Calculated properties

crystal	system	theory	remark	result
tetragonal (P42/nmc) HfO2 with Ta on 12.5% of the cation sites and N on 6.25% of the anion sites	stress-free, one quasi-random Hf28Ta4O60N4 cell	r2SCAN+rVV10	this method missed its lab check; the tetragonal cell is distorted, and is tetragonal only on average	average clamped static dielectric constant 31.7; lowest principal static dielectric constant at constant strain 19.1; intermediate principal static dielectric constant at constant strain 36.8; largest eigenvalue of the static dielectric tensor at fixed strain 39.3
tetragonal (P42/nmc) Hf0.5Zr0.5O2 with La on 12.5% of the cation sites, Ce on 6.25% of the cation sites and compensating vacancies on 3.12% of the O sites	stress-free, one quasi-random Hf13Zr13La4Ce2O62 cell	DFT (r2SCAN)	the same calculation in r2SCAN+rVV10 missed its lab check; the tetragonal cell is distorted, and is tetragonal only on average	average clamped static dielectric constant 32.1; lowest principal static dielectric constant at constant strain 26.0; intermediate principal static dielectric constant at constant strain 34.6; largest eigenvalue of the static dielectric tensor at fixed strain 35.7
P42/nmc-phase HfO₂ whose cation sites are 6.25% Ta and whose anion sites are 3.12% N	relaxed lattice parameters and positions (zero stress), one Hf₃₀Ta₂O₆₂N₂ SQS, no configurational averaging	DFT (PBEsol)	the same calculation in r2SCAN+rVV10 missed its lab check; the tetragonal cell is distorted, and is tetragonal only on average	average clamped static dielectric constant 32.8; lowest principal static dielectric constant at constant strain 19.4; intermediate principal static dielectric constant at constant strain 28.7; largest eigenvalue of the static dielectric tensor at fixed strain 50.4
polar orthorhombic (Pca21) ZrO₂ with Ce on 6.25% of the cation sites	(111) film, -2% biaxial strain, one Zr₃₀Ce₂O₆₄ SQS	DFT (PBEsol)	not checked against measurements	average clamped static dielectric constant 26.9; static dielectric constant perpendicular to the film plane at constant strain 28.1; mean high-frequency relative permittivity 5.68; static dielectric constant along the long a axis at fixed strain 22.6; static dielectric constant along b at fixed strain 28.2; ε_cc(0) at fixed strain, c being the polar axis 29.7
calcium and tungsten co-doped tetragonal-phase ZrO₂ (P42/nmc), at 6.25% and 6.25% of cation sites, respectively	relaxed lattice parameters and positions (zero stress), one Zr₂₈Ca₂W₂O₆₄ SQS, no configurational averaging	DFT (r2SCAN)	the same calculation in r2SCAN+rVV10 missed its lab check; the tetragonal cell is distorted, and is tetragonal only on average	average clamped static dielectric constant 44.1; lowest principal static dielectric constant at constant strain 21.5; intermediate principal static dielectric constant at constant strain 49.6; largest eigenvalue of the static dielectric tensor at fixed strain 61.3
monoclinic Hf₀.₅Zr₀.₅O₂, space group P21/c, with Sc on 12.5% and Ta on 12.5% of cation sites	relaxed lattice parameters and positions (zero stress), one Hf₁₂Zr₁₂Sc₄Ta₄O₆₄ SQS, no configurational averaging	DFT (r2SCAN)	-	average clamped static dielectric constant 19.6; lowest principal static dielectric constant at constant strain 16.0; intermediate principal static dielectric constant at constant strain 20.4; largest eigenvalue of the static dielectric tensor at fixed strain 22.4
Zr-alloyed anatase TiO₂ with 1 Zr on the Ti sublattice per 8 formula units	(101) film at +2% biaxial strain, space group P1, the ideal anatase cell's axes, single domain at 0 K and fixed strain	DFT (PBEsol)	the same calculation in r2SCAN+rVV10 missed its lab check; the cell is polar, so this may be a frozen ferroelectric's response	mean zero-frequency dielectric permittivity ε(0) 66.2; static out-of-plane permittivity 58.6; static κ along the a axis 65.9; static ε_r along b 100; static k value in the c direction 32.8
Ruddlesden-Popper phase Sr₂TiO₄	single-domain I4/mmm phase at 0 K, (001) thin film with +0.5% in-plane biaxial strain, axes as in the undistorted RP cell, a ≤ b, strain held fixed	DFT (PBEsol)	the same calculation in r2SCAN+rVV10 missed its lab check	mean zero-frequency dielectric permittivity ε(0) 85.0; static out-of-plane permittivity 19.3; static κ along the a axis 118; static ε_r along b 118; static k value in the c direction 19.3
t-phase HfO₂ (P42/nmc) with 12.5% Al (cation-site basis) and 3.12% compensating O vacancies (O-site basis)	epitaxial constraint: polar phase (111), biaxial strain +2%, orientation of lowest energy for this phase, 1 SQS, Hf₂₈Al₄O₆₂	DFT (PBEsol)	the same calculation in r2SCAN+rVV10 missed its lab check; the tetragonal cell is distorted, and is tetragonal only on average	average clamped static dielectric constant 27.9; strain-clamped static relative permittivity normal to the film, c axis at about 55° to the normal 26.1; lowest principal static dielectric constant at constant strain 18.9; intermediate principal static dielectric constant at constant strain 28.7; largest eigenvalue of the static dielectric tensor at fixed strain 36.0
tetragonal (P42/nmc) ZrO₂ co-doped with Gd on 6.25% and Ga on 6.25% of the cation sites, with compensating vacancies on 3.12% of the O sites	relaxed lattice parameters and positions (zero stress), one Zr₂₈Gd₂Ga₂O₆₂ SQS, no configurational averaging	hybrid DFT (HSE06)	the same calculation in r2SCAN+rVV10 missed its lab check	average clamped static dielectric constant 31.6; lowest principal static dielectric constant at constant strain 28.8; intermediate principal static dielectric constant at constant strain 29.9; largest eigenvalue of the static dielectric tensor at fixed strain 36.1
t-phase HfO₂ (P42/nmc) with 6.25% In (cation-site basis) and 1.56% compensating O vacancies (O-site basis)	epitaxial constraint: polar phase (001), biaxial strain 0%, orientation of lowest energy for this phase, 1 SQS, Hf₃₀In₂O₆₃	DFT (r2SCAN)	the same calculation in r2SCAN+rVV10 missed its lab check; the tetragonal cell is distorted, and is tetragonal only on average	average clamped static dielectric constant 30.1; out-of-plane static permittivity at fixed strain, fourfold axis in plane 35.6; lowest principal static dielectric constant at constant strain 18.7; intermediate principal static dielectric constant at constant strain 35.3; largest eigenvalue of the static dielectric tensor at fixed strain 36.2
ZrO₂:Ba (Pca2₁, 3.12% cation-site substitution, 1.56% of O sites vacant for charge balance)	(001) film, -1% biaxial strain, one Zr₃₁BaO₆₃ SQS	DFT (r2SCAN)	not checked against measurements	average clamped static dielectric constant 25.1; static dielectric constant perpendicular to the film plane at constant strain 27.8; mean high-frequency relative permittivity 5.01; static dielectric constant along the long a axis at fixed strain 21.7; static dielectric constant along b at fixed strain 25.8; ε_cc(0) at fixed strain, c being the polar axis 27.8